{"compound": "gas-phase dissociation GeMe3(OCH2CF3) → GeMe3 + OCH2CF3", "method": "B2GP-PLYP-D3(BJ)//ωB97X-D3(BJ)", "remark": "not checked against measurements", "bond dissociation energy at 0 K [eV]": 4.25}
{"compound": "bare non-crystalline Al2O3", "system": "O atom (in OH; bonded to H, and to Al of the surface; accepting an H bond from O) of reacted H2O (split into OH (on Al) and H (on O)), adsorbate coverage of 0.90 per nm²", "method": "r2SCAN on r2SCAN+rVV10 geometries", "remark": "one small patch, and a learned potential made the glass; other products may be lower", "Bader charge of O (ground state) [e]": -1.41, "Bader charge of O (with the core hole, counting its charge) [e]": -0.96, "adsorbate's gain of Bader electrons with the core hole (which overstates the charge transfer)": 0.17}
{"compound": "fcc Al(111) under a thin melt-quenched SiO2 layer deposited with about 4 extra O atoms per nm²", "system": "layer of 42 atoms per nm², mean of 2 samples, 111 Å² surface cell", "method": "r2SCAN + Boltzmann transport", "remark": "this method missed its lab check; a learned potential made the layer", "diffuseness 1 - p of electron scattering (share of drift momentum lost, 0 if specular)": 0.880, "added resistivity times thickness per surface of a thick film [μΩ cm nm]": 8.33}
{"compound": "Pd6LuNaO8", "space_group": "#200", "system": "r²SCAN geometry", "method": "LAK", "remark": "it has a gap, or nearly one, in some functional, so may be no metal", "ballistic conductance per area (across the (001) plane) [×10¹⁵ S/m²]": 0.0652, "ballistic conductance per area (across the (110) plane) [×10¹⁵ S/m²]": 0.0696, "ballistic conductance per area (across the (111) plane) [×10¹⁵ S/m²]": 0.0698}
{"compound": "dissociative electron ionisation of an isolated NbFCl4 molecule into NbCl4⁺, atomic fluorine and 2 outgoing electrons", "method": "PBE0-D3(BJ)//ωB97X-D3(BJ)", "remark": "not checked against measurements", "thermochemical threshold energy at 0 K [eV]": 12.18}
{"compound": "the reaction 1/2 [RuF5]2(g) + 5/2 HCHO(g) → Ru(s) + 5/2 CO(g) + 5 HF(g)", "method": "ωB97M(2) with measured sublimation enthalpies", "remark": "the same calculation in ωB97M-V missed its lab check", "reaction enthalpy at 298 K [eV]": -4.51}
{"compound": "the aqueous conversion of C4H5O5⁻ (singlet, closed by a hydrogen bond from an acidic OH to another of its oxygens, protonated at alcohol O and carboxyl O) to C4H5O5⁻ (singlet, protonated at alcohol O and carboxyl O)", "system": "ligand, in any protonation state: L-malate", "method": "r2SCAN-D4/SMD//B3LYP-D4 with no outer waters", "remark": "not checked against measurements", "standard Gibbs energy change at 25 °C [kJ/mol]": 19.8}
{"compound": "bare C54-phase TiSi2(001)", "system": "surface Si atom (bonded to H, 2 Si and 4 Ti; level with the adsorbate-free surface's top heavy atom) beside reacted GeH4 (split into GeH3 (on Si and Ti) and H (on Si and Ti)), adsorbate coverage of 0.64 per nm²", "method": "PBEsol ΔSCF on r2SCAN+rVV10 geometries", "remark": "its lab check passed, but had no case like this; the thin slab distorts; the surface is metastable, as it has a lower form; other products may be lower", "core-level Si 2p3/2 binding energy (from the Fermi level, calibrated to one measured line) [eV]": 99.63, "core-level Si 2p3/2 binding-energy shift (relative to the substrate's own line) [eV]": 0.48}
{"compound": "second transition state in the aqueous oxidation of the Si-Si bond of Si(SiH3)(NH2)(OH)-SiH3 (a cluster model of silicon with nitrogen) by H2O2", "system": "3 further explicit waters, etchant at 1 mol/L, multistep oxidation; at this point: Si-O forms, Si-Si breaks, O-O breaks and H transfer", "method": "ωB97M-V/SMD//B3LYP-D4", "Si-Si Wiberg bond order (bond to the leaving group)": 0.63, "intrinsic atomic orbital charge on the central Si [e]": 1.14, "intrinsic atomic orbital charge on the leaving Si [e]": 0.37}
{"compound": "CdTe", "space_group": "#216", "system": "γ-line for a rigid shift of 1/6[11-2] on the (111) plane, glide set, 3% compressive strain normal to the slip plane, including the work done against the constant normal stress", "method": "r2SCAN", "slip vector length [Å]": 2.677}
{"compound": "the reaction Al(C2H5)2(EtCp)* → Al(C2H5)2* + (EtCp)* on Al-terminated RuAl(100)", "method": "optB88-vdW//rev-vdW-DF2", "remark": "the same calculation in rev-vdW-DF2 missed its lab check; no saddle, and the path may rise further; the top lies below the separated reactants or products", "energy of the proposed path's top above the adsorbed reactant [eV]": 0.07, "energy of the proposed path's top relative to the gas-phase reactant [eV]": -1.78}
{"compound": "Pd2Si", "space_group": "#189", "system": "unsupported 0.32-nm-thick nanosheet with (11-20) faces, made, thickness: 5 atomic layers, non-equivalent faces, top termination: Pd, cut 0.44 Å above the next Pd layer", "method": "PBEsol on rescaled r2SCAN geometries", "density of states at the Fermi level [states/(eV atom)]": 0.471}
{"compound": "wurtzite AlN with Hf on 4.17% of the cation sites and C on 4.17% of the anion sites", "system": "zero stress, one Al46Hf2C2N46 special quasirandom structure (SQS), single-domain", "method": "PBEsol", "remark": "not checked against measurements", "elastic constant C11 [GPa]": 364, "elastic constant C12 [GPa]": 142, "elastic constant C13 [GPa]": 109, "elastic constant C33 [GPa]": 324, "elastic constant C44 [GPa]": 111}
{"compound": "H at an interstitial site in amorphous In-Ga-Zn oxide (In:Ga:Zn = 5:1:3 at. ratio)", "system": "sample #1, 168 atoms", "method": "HSE06 + transition-state theory with r2SCAN prefactors", "remark": "a learned potential made the glass; the activation energy is too high, to judge by measurements", "log10 of the defect's diffusivity in cm²/s (charge +1, at 100 °C)": -17.0, "log10 of the defect's diffusivity in cm²/s (charge +1, at 200 °C)": -13.7, "log10 of the defect's diffusivity in cm²/s (charge +1, at 300 °C)": -11.6, "log10 of the defect's diffusivity in cm²/s (charge +1, at 400 °C)": -10.1}
{"compound": "gas-phase reaction Hf(NMe2)3(iPr-amd) → Hf(NMe2)3 + iPr-amd", "system": "iPr-amd: N,N'-diisopropylacetamidinato", "method": "ωB97M-V//PBE0-D3(BJ)", "remark": "not checked against measurements", "bond dissociation enthalpy at 298 K [kJ/mol]": 488.9, "Gibbs energy of reaction at 298 K and 1 bar [kJ/mol]": 421, "Gibbs energy of reaction at 500 K and 1 bar [kJ/mol]": 375, "Gibbs energy of reaction at 700 K and 1 bar [kJ/mol]": 329}
{"compound": "the gas-phase dissociative electron attachment e⁻ + Nb(NtBu)F2 → Nb(NtBu)F⁻ + F", "method": "B2GP-PLYP-D3(BJ)//ωB97X-D3(BJ)", "remark": "not checked against measurements; a ground state's spin is unsure", "thermochemical threshold energy at 0 K [eV]": 5.36}
{"compound": "fluorine at the coincidence-lattice interface of rhodium (111) with the (0001) face of β-phase Si3N4", "system": "one solute atom per 1.56 nm², with Si3N4 strained 2% and 2% to fit a 25:3 surface-cell match at 30° rotation", "method": "RPBE", "remark": "the same calculation in r2SCAN missed its lab check; an idealized interface, with no sites tried inside the Si3N4", "Rice-Wang change in the work of separation per solute atom (negative if embrittling) (solute on the Rh fracture surface) [eV]": -0.51}
{"compound": "free-standing (100) film of 8 cation layers cut from body-centred tetragonal (P42/mnm) ZnO", "system": "clean slab, indexed to a 5.5 × 5.5 × 3.3 Å bulk cell", "method": "r2SCAN+rVV10", "remark": "this method missed its lab check", "change from the bulk in the spacing between cation layers 1 and 2 (counted from the surface, mean of both faces) [%]": -4.6, "change from the bulk in the spacing between cation layers 2 and 3 (counted from the surface, mean of both faces) [%]": -0.9, "change from the bulk in the spacing between cation layers 3 and 4 (counted from the surface, mean of both faces) [%]": -0.1, "change from the bulk in the spacing between cation layers 4 and 5 (counted from the surface, mean of both faces) [%]": -0.1}
{"compound": "S at the Σ5 twist boundary on the (001) plane of bcc Mo", "system": "interstitial solute, areal density 2.01 nm⁻²", "method": "LAK + Landauer transport", "remark": "the same calculation in r2SCAN missed its lab check on pure metals' clean boundaries; may not be converged", "specific resistance added to the clean boundary's [fΩ m²]": 0.3, "specific resistance [fΩ m²]": 1.49, "mean electron reflection probability [%]": 64.0, "Landauer conductance per area [×10¹⁵ S/m²]": 0.4300}
{"compound": "Al2Cu", "space_group": "#140", "system": "solute Mo atoms, chemical potentials bounded by the elemental phases or spontaneous vacancy formation, competing compounds not considered", "method": "r2SCAN", "remark": "this method missed its lab check", "equilibrium activation energy of diffusion by Al vacancies, from its most stable site (Cu-rich) [eV]": 2.05, "equilibrium activation energy of diffusion by Al vacancies, from its most stable site (Al-rich) [eV]": 2.28}
{"compound": "hydroxylated m-HfO2(-111) with 2.3 terminal and 2.3 bridging OH groups per nm²", "system": "reaction O-H* + SiCl4 → O-SiCl3* + HCl (first ligand exchange), surface supercell of 1.31 nm²", "method": "rev-vdW-DF2//r2SCAN+rVV10", "remark": "r2SCAN+rVV10 missed its lab check on barriers; a higher saddle may lie on the way; no saddle was found", "activation barrier (from the start of the path) [eV]": 1.28}
{"compound": "gaseous CrCl4", "method": "ωB97M-V//PBE0-D3(BJ)", "energy of the broken-symmetry singlet relative to the triplet [kJ/mol]": 57.2}
{"compound": "a-InGaZnO (In:Ga:Zn = 4:1:1)", "system": "In atom (with a share of the trapped electrons; neighbours O at 2.09, 2.18, 2.25 and 2.35 Å; nearest metal In at 2.94 Å; 1.82 Å from the defect) at an O vacancy (charge 0; the missing O was bonded to 2 In and 1 Ga; nearest metals In at 1.6 Å, In at 1.8 Å, Ga at 2.8 Å, In at 3.2 Å and In at 3.9 Å)", "method": "LAK ΔSCF on r2SCAN geometries", "remark": "not checked against measurements; a learned potential made the glass; includes a lasting rearrangement of the glass", "core-level In 3d binding-energy shift (relative to its element's mean in the defect-free film) [eV]": -0.64}
{"compound": "wurtzite AlN", "space_group": "#186", "system": "V_N-B_Al, minimum-energy configuration at every charge state", "method": "HSE06", "remark": "not checked against measurements", "lowest principal value of the elastic dipole (positive if it expands the crystal) (charge 0) [eV]": -17.2, "middle principal value of the elastic dipole (positive if it expands the crystal) (charge 0) [eV]": -16.2, "highest principal value of the elastic dipole (positive if it expands the crystal) (charge 0) [eV]": -0.9}
{"compound": "aqueous cleavage of the Si-F bond of Si(SiH3)3-F (a cluster model of silicon after a halogen's etch) by HO2⁻ (keeping its O-O bond)", "system": "explicit solvation by 3 further H2O, 1 mol dm⁻³ etchant, by an associative mechanism", "method": "ωB97M-V/C-PCM//B3LYP-D4", "remark": "this method missed its lab check", "Gibbs energy of the reactant complex relative to the separated reactants (25 °C) [kJ/mol]": 14.6, "Gibbs energy of the first transition state relative to the separated reactants (Si-O forms, 25 °C) [kJ/mol]": 29.1, "Gibbs energy of the intermediate relative to the separated reactants (adduct, 25 °C) [kJ/mol]": -40.5, "Gibbs energy of the second transition state relative to the separated reactants (Si-F breaks, 25 °C) [kJ/mol]": -1.2, "Gibbs energy of the product complex relative to the separated reactants (25 °C) [kJ/mol]": -19.9}
{"compound": "a-In-Zn-O (cation ratio In:Zn = 1:5)", "system": "O atom (bonded to 4 Zn; to 1 In and 3 Zn without the defect; 2.23 Å from the defect) at interstitial H (charge -1; as a hydroxyl; nearest metals Zn at 2.4 Å, Zn at 2.5 Å, Zn at 2.5 Å, Zn at 2.5 Å and Zn at 2.6 Å)", "method": "HSE06 on r2SCAN geometries", "remark": "such values missed their lab check; a learned potential made the glass; it may ionize in a larger cell; metals trap two of the electrons, and in HSE06 such forms are almost never as stable as charge +1", "quadrupole coupling C_Q of ¹⁷O [MHz]": 1.98}
{"compound": "reaction [VO(OH)3] + C2H2O4 ⇌ [VO(C2O4)(OH)(H2O)2] in aqueous solution", "system": "ligand, in any protonation state: oxalate", "method": "LC-ωPBE-D3(BJ)/SMD//B3LYP-D4 with no outer waters", "remark": "not checked against measurements, and ωB97M-V/SMD's mean absolute error on binding constants is 8.1 log units", "log10 of the equilibrium constant at 25 °C": -0.7}
{"compound": "wurtzite AlN:Zr with 12.5% cation-site substitution and 4.17% of cation sites vacant for charge compensation", "system": "zero pressure, one Al40Zr6N48 SQS", "method": "HSE06", "longitudinal sound speed along c at open circuit [km/s]": 9.24}
{"compound": "Ge(SiH3)2(OH)-GeH3 + H2O2 reaction in water (Ge-Ge bond oxidation, SiGe cluster model)", "system": "single-step oxidation in 1 M etchant, 3 extra water molecules treated explicitly", "method": "LC-ωPBE-D3(BJ)/SMD//B3LYP-D4", "remark": "this method missed its lab check", "Gibbs energy of the reactant complex relative to the separated reactants (25 °C) [kJ/mol]": 21.4, "Gibbs energy of the transition state relative to the separated reactants (2 Ge-O bonds form, Ge-Ge breaks, O-O breaks and 2 H transfers, 25 °C) [kJ/mol]": 193.0, "Gibbs energy of the product complex relative to the separated reactants (25 °C) [kJ/mol]": -345.3}
{"compound": "BCl2 adsorbed on the bare (111) facet of Cu", "system": "non-dissociative adsorption, θ = 1.14 nm⁻²", "method": "vdW-DF2", "remark": "the same calculation in r2SCAN+rVV10 missed its lab check", "adsorption energy (negative if bound) [eV]": -1.80}
{"compound": "Ti-alloyed polar Pca2₁ Hf0.5Zr0.5O2 with Ti on 6.25% of cation sites", "system": "(001)-oriented film at 0% epitaxial strain, biaxial, one Hf15Zr15Ti2O64 special quasirandom structure, uniform switching through the Pbcm phase, oxygen ions passing through the cation planes", "method": "r2SCAN+rVV10", "remark": "this method missed its lab check; real films switch at far lower fields", "intrinsic coercive field from the path's steepest slope (forward) [MV/cm]": 14.7, "intrinsic coercive field from the path's steepest slope (backward) [MV/cm]": 14.8}
{"compound": "reaction Sc(SH)3(g) + e⁻ → Sc(SH)2⁺(g) + SH⁻(g) + e⁻", "method": "r2SCAN-D4//ωB97X-D3(BJ)", "remark": "not checked against measurements", "thermochemical threshold energy at 0 K [eV]": 8.33}